Calculated properties

At the DFT-r2SCAN level, a neutral zinc antisite on the sulfur site (site 4 of 4) in Mg<sub>2</sub>Zn<sub>3</sub>S<sub>4</sub>Se in No. 44 (pure-element reservoirs, 30-atom supercell) shows a formation energy of 5.46 eV.
At the DFT-PBEsol level, the (100) surface of ScRu2Ga2 in P4/mbm (7.0 Å film) shows a work function of 4.52 eV.
At the DFT-r2SCAN level, a nickel atom occupying a platinum lattice site (site 2 of 5) in VPt<sub>12</sub>Zn<sub>3</sub> in No. 123 (4.17% Ni doping) shows a density of states within about 0.4 eV of the Fermi energy of 0.772 states/eV per atom.
At the DFT-r2SCAN level, the (110) ordered Ba<sub>0.5</sub>Sr<sub>1.5</sub>Zn surface in No. 12 (12.8 Å thick) shows a work function of 2.56 eV.
According to AM05, a titanium atom occupying a niobium lattice site (site 1 of 2) in ZrNb<sub>2</sub>VN<sub>4</sub> in No. 25 (substitution level 1/8) has a density of states within about 0.4 eV of the Fermi energy of 0.427 states/eV per atom.
At the r2SCAN+rVV10 level, the neutral gold vacancy in LaAuBi in No. 194 (pure-element reservoirs, 36-atom supercell) (remark: doubtful: it includes the strain energy of another functional's geometry) shows a formation energy of 0.90 eV.
At the DFT-r2SCAN level, a tantalum atom occupying a niobium lattice site (site 2 of 3) in Nb<sub>5</sub>SnGe<sub>2</sub> in No. 69 (substitution level 1/20) shows a density of states within about 0.4 eV of the Fermi energy of 0.418 states/eV per atom.
At the DFT-r2SCAN level, Y substituting for Sc (5-fold site) in Sc3AlO6 in C2/m (1 in 12) shows an energy of substitution of -0.48 eV.
According to HSEsol, a molybdenum atom occupying an antimony lattice site in Ba<sub>3</sub>MnSb<sub>2</sub>O<sub>9</sub> in No. 164 (substitution level 1/4) (remark: doubtful) has a largest local magnetic moment (spin contribution) of 4.528 Bohr magnetons.
At the optB88-vdW level, a gold atom occupying a silver lattice site (site 1 of 3) in Ag<sub>5</sub>In<sub>3</sub> in No. 65 (substitution level 1/20) shows a density of states within about 0.4 eV of the Fermi energy of 0.320 states/eV per atom.
At the DFT-r2SCAN level, a nickel atom occupying a cobalt lattice site in a sheet of CoO<sub>2</sub> (cobalt(IV) oxide) (substitution level 1/12) shows a work function of 8.03 eV.
At the HSEsol level, the (010) Ga<sub>2</sub>Si<sub>2</sub>O<sub>7</sub> surface in No. 14 (4.7 Å thick) shows an E<sub>vac</sub> − E<sub>CBM</sub> of 4.38 eV.
According to rev-vdW-DF2, a phosphorus atom occupying a sulfur lattice site (next to 3 Re) in Re<sub>3</sub>SnS<sub>4</sub>Te<sub>4</sub> in No. 160 (substitution level 1/16) has a density of states within about 0.4 eV of the Fermi energy of 0.428 states/eV per atom.
At the r2SCAN+D3(BJ) level, an ultrathin sheet of TaMoS<sub>2</sub>Se<sub>2</sub> in No. 26 (2-layer) shows a density of states within about 0.2 eV of the Fermi energy of 0.459 states/eV per atom.
At the DFT-r2SCAN level, Na substituting for Sr in Sr2Pd4InAs3 in C222 (1 in 6) shows a lattice parameter a of 6.184 Å, a unit-cell parameter b of 6.182 Å, a lattice constant c of 10.69 Å, a mean dopant–neighbour distance over the 17 closest atoms of 3.402 Å and a relative change in volume per atom of -0.787 %.
At the AM05 level, a hafnium atom occupying a lanthanum lattice site (site 1 of 3) in La<sub>3</sub>BiO<sub>3</sub> in No. 12 (substitution level 1/18) shows a net spin magnetisation per cell of 1 Bohr magnetons and a largest local magnetic moment (spin contribution) of 0.029 Bohr magnetons.